Simulation summary

reaction Ru(CH3)Cp(CO)2* → Ru(CH3)Cp(CO)* + CO* on Ru(0001) precovered with 1.9 (Cp) per nm², 1.59 nm² surface supercell by RPBE//rev-vdW-DF2 (remark: the top lies below the separated reactants or products) => energy of the activated complex relative to the reactant in the gas phase 0.11 eV
decomposition of surface-bound CH<sub>3</sub>CH<sub>2</sub>I to surface-bound C<sub>2</sub>H<sub>5</sub> and I on Mo(110) with 3.6 coadsorbed PF<sub>3</sub> per nm², 1.12 nm² surface supercell by RPBE//rev-vdW-DF2 (remark: any barrier to entering the layer is left out; further bonds break past the saddle) => energy of the activated complex relative to the reactant in the gas phase -0.40 eV
the reaction Ni(dmap)2* → Ni(CH3N(CH3)CH2C(CH3)O)(dmap)* + H* on Al/Ni-terminated NiAl(110) precovered with 11.0 H per nm², 1.64 nm² cell, dmap: 1-dimethylamino-2-propoxide by rev-vdW-DF2 (remark: this method missed its lab check on clean surfaces' barriers; the saddle has no imaginary mode on a rigid slab; any barrier to entering the layer is left out) => energy of the activated complex relative to the reactant in the gas phase -0.34 eV
reaction Cu(iPr-amd)* → Cu(CH3CH(CH2)NC(CH3)NCH(CH3)CH3)* + H* on Al-terminated θ-CuAl2(001) precovered with 2.7 CH3CH(CH2)CH3 per nm², 1.83 nm² cell, iPr-amd: N,N'-diisopropylacetamidinate by r2SCAN+rVV10//rev-vdW-DF2 (remark: the same calculation in rev-vdW-DF2 missed its lab check on clean surfaces' barriers; the surface itself rearranges; counts from the reactant's rearranged layer; the search may have missed a lower arrangement of the layer) => energy of the activated complex relative to the reactant in the gas phase -3.07 eV, ΔE<sub>a</sub>,app (covered − clean), with gas-phase reference states 0.14 eV
reaction Co(tmeda)Cl2* → Co(tmeda)Cl* + Cl* on Si-terminated CoSi2(111) precovered with 6.1 Co per nm², 1.49 nm² cell, tmeda: tetramethylethylenediamine by RPBE//rev-vdW-DF2 (remark: the saddle has no imaginary mode on a rigid slab) => energy of the activated complex relative to the reactant in the gas phase -0.45 eV
reaction Al(N(CH3)2)3* → Al(N(CH3)2)2* + N(CH3)2* on Al-terminated RuAl(100) precovered with 1.9 (EtCp) per nm², 1.61 nm² surface supercell by rev-vdW-DF2 (remark: this method missed its lab check on clean surfaces' barriers; the layer has a lower arrangement that the search missed; the layer rearranges into a higher form than its reference, and a lower one may exist; the search may have missed a lower arrangement of the layer) => energy of the activated complex relative to the reactant in the gas phase -1.36 eV, ΔE<sub>a</sub>,app (covered − clean), with gas-phase reference states 0.80 eV
reaction Rh(acac)(cod)* → Rh(acac)* + cod* on Rh(111) precovered with 7.6 O per nm², 1.57 nm² cell, acac: acetylacetonate, cod: 1,5-cyclooctadiene by RPBE//rev-vdW-DF2 (remark: the layer has a lower arrangement that the search missed; the layer rearranges into a higher form than its reference, and a lower one may exist; the search may have missed a lower arrangement of the layer; only an estimate, as no saddle converged) => energy of the activated complex relative to the reactant in the gas phase 2.24 eV
reaction Ni(EtCp)2* → Ni(EtCp)* + (EtCp)* on Ni/Si-terminated NiSi(111) precovered with 2.6 H per nm², 1.54 nm² surface supercell by RPBE//rev-vdW-DF2 (remark: any barrier to entering the layer is left out; DFT didn't follow the whole path) => energy of the activated complex relative to the reactant in the gas phase 1.49 eV
reaction Co(CO)<sub>3</sub>(NO)* → Co(CO)<sub>2</sub>(NO)* + CO* on the Al/Co termination of CoAl(110) precovered by C<sub>2</sub>H<sub>5</sub> at 3.3 per nm², 0.91 nm² surface supercell by r2SCAN+rVV10//rev-vdW-DF2 (remark: the same calculation in rev-vdW-DF2 missed its lab check on clean surfaces' barriers; the saddle has no imaginary mode on a rigid slab; the slab's lower magnetic state isn't used; further bonds break past the saddle) => energy of the activated complex relative to the reactant in the gas phase -3.44 eV
MoCl<sub>4</sub>* → MoCl<sub>3</sub>* + Cl* on the Si-terminated Mo<sub>5</sub>Si<sub>3</sub>(110) surface by optB88-vdW//rev-vdW-DF2 (remark: the same calculation in rev-vdW-DF2 missed its lab check; the path may not begin at the reactant's pose; it probably has a faster way to split) => energy of the activated complex relative to the reactant in the gas phase -3.47 eV
the reaction Co(CO)4* → Co(CO)3* + CO* on Co/Si-terminated CoSi(100) precovered with 6.8 Cl per nm², 1.17 nm² cell by optB88-vdW//rev-vdW-DF2 (remark: the same calculation in rev-vdW-DF2 missed its lab check on clean surfaces' barriers; the surface itself rearranges; the layer rearranges into a higher form than its reference, and a lower one may exist) => energy of the activated complex relative to the reactant in the gas phase -1.83 eV
the reaction Zr(N(CH3)2)3(Cp)* → Zr(N(CH3)2)3* + (Cp)* on Si-terminated ZrSi2(021) (axes c < a < b) by RPBE//rev-vdW-DF2 (remark: the path may rise further; only an estimate, as no saddle converged) => energy of the activated complex relative to the reactant in the gas phase 1.42 eV
reaction Ir(C2H4)2(acac)* → Ir(CH3C(O)CC(CH3)O)(C2H4)2* + H* on Ir(111) precovered with 6.2 CH3 per nm², 1.61 nm² cell, acac: acetylacetonate by RPBE//rev-vdW-DF2 => energy of the activated complex relative to the reactant in the gas phase 4.27 eV
splitting of surface-bound ScCl<sub>3</sub> into surface-bound ScCl<sub>2</sub> and Cl on the Al/Sc-terminated (111) face of Al<sub>3</sub>Sc already carrying 3.4 CH<sub>3</sub>CH(CH<sub>2</sub>)CH<sub>3</sub> adsorbates per square nanometer, 1.16 nm² surface supercell by rev-vdW-DF2 (remark: this method missed its lab check on clean surfaces' barriers; the saddle has no imaginary mode on a rigid slab; the layer rearranges into a higher form than its reference, and a lower one may exist) => energy of the activated complex relative to the reactant in the gas phase -0.80 eV, ΔE<sub>a</sub>,app (covered − clean), with gas-phase reference states 1.48 eV
SiCl<sub>4</sub>* → SiCl<sub>3</sub>* + Cl* on Si-terminated NiSi<sub>2</sub>(111) with 13.0 Si/nm² preadsorbed, 1.15 nm² surface supercell by RPBE//rev-vdW-DF2 (remark: the saddle is mainly another motion than the bond's breaking) => energy of the activated complex relative to the reactant in the gas phase 1.09 eV, ΔE<sub>a</sub>,app (covered − clean), with gas-phase reference states -0.19 eV
the reaction Al(CH3)2Cl* → Al(CH3)Cl* + CH3* on Al-terminated γ-TiAl(110) precovered with 6.6 I per nm², 1.37 nm² cell by RPBE//rev-vdW-DF2 (remark: the saddle has no imaginary mode on a rigid slab; the surface itself rearranges; the layer rearranges into a higher form than its reference, and a lower one may exist; may include a further rebuilding of the surface) => energy of the activated complex relative to the reactant in the gas phase 3.11 eV
the reaction Mo(N(CH3)2)4* → Mo(N(CH3)2)3* + N(CH3)2* on Si-terminated tetragonal MoSi2(112) precovered with 4.8 H per nm², 1.65 nm² cell by RPBE//rev-vdW-DF2 (remark: the saddle has no imaginary mode on a rigid slab; the surface itself rearranges; any barrier to entering the layer is left out) => energy of the activated complex relative to the reactant in the gas phase 0.30 eV
the reaction PtCl2(CO)2* → PtCl2(CO)* + CO* on Si-terminated PtSi(011) (axes b < a < c) precovered with 3.8 CH3 per nm², 1.58 nm² cell by RPBE//rev-vdW-DF2 (remark: only an estimate, as no saddle converged; further bonds break past the saddle) => energy of the activated complex relative to the reactant in the gas phase 0.34 eV
reaction SiH3N(CH3)2* → N(CH3)2* + SiH3* on Si-terminated Mo3Si(110) precovered with 3.7 N(CH3)2 per nm², 1.35 nm² surface supercell by optB88-vdW//rev-vdW-DF2 (remark: the same calculation in rev-vdW-DF2 missed its lab check on clean surfaces' barriers; the layer rearranges into a higher form than its reference, and a lower one may exist; the search may have missed a lower arrangement of the layer; any barrier to entering the layer is left out) => energy of the activated complex relative to the reactant in the gas phase 0.09 eV
the reaction Al(C2H5)3* → Al(C2H5)2* + C2H5* on Al-terminated Al3Ti(110) precovered with 2.9 N(CH3)2 per nm², 1.4 nm² cell by r2SCAN+rVV10//rev-vdW-DF2 (remark: the same calculation in rev-vdW-DF2 missed its lab check on clean surfaces' barriers; any barrier to entering the layer is left out) => energy of the activated complex relative to the reactant in the gas phase -0.56 eV
surface reaction Si<sub>3</sub>H<sub>8</sub>_ad → SiH<sub>3</sub>SiH<sub>2</sub>SiH<sub>2</sub>_ad + H_ad on Si-terminated WSi<sub>2</sub>(112) (tetragonal phase) in the presence of 6.4 coadsorbed Br per nm², 1.24 nm² surface supercell by optB88-vdW//rev-vdW-DF2 (remark: the same calculation in rev-vdW-DF2 missed its lab check on clean surfaces' barriers; the layer has a lower arrangement that the search missed; the surface itself rearranges; the layer rearranges into a higher form than its reference, and a lower one may exist; the saddle is mainly another motion than the bond's breaking) => energy of the activated complex relative to the reactant in the gas phase 0.81 eV
reaction TiCpCl3* → TiCpCl2* + Cl* on Si-terminated C54-TiSi2(111) precovered with 3.7 N(CH3)2 per nm², 1.36 nm² surface supercell by RPBE//rev-vdW-DF2 (remark: the layer rearranges into a higher form than its reference, and a lower one may exist) => energy of the activated complex relative to the reactant in the gas phase 1.56 eV
elementary step SiI<sub>3</sub>OCH<sub>3</sub>* → SiI<sub>2</sub>OCH<sub>3</sub>* + I* on the Si termination of NbSi<sub>2</sub>(10-12) at 11.7 nm⁻² O precoverage, 1.53 nm² surface supercell by RPBE//rev-vdW-DF2 (remark: the layer has a lower arrangement that the search missed; the surface itself rearranges; the layer rearranges into a higher form than its reference, and a lower one may exist; may include a further rebuilding of the surface; any barrier to entering the layer is left out) => energy of the activated complex relative to the reactant in the gas phase 1.23 eV
reaction Al(CH3CH(CH2)CH3)2(iPr-amd)* → Al(CH3CH(CH2)CH3)2* + iPr-amd* on Al-terminated Ni2Al3(10-11), iPr-amd: N,N'-diisopropylacetamidinate by RPBE//rev-vdW-DF2 (remark: the barrier may be far too high, as the path may not begin at the reactant's lowest pose) => energy of the activated complex relative to the reactant in the gas phase 1.22 eV